Computed values

When CuCo₂La₅ [I4/mcm, no. 140] is calculated with r2SCAN, the formation energy is 0.01 eV per atom.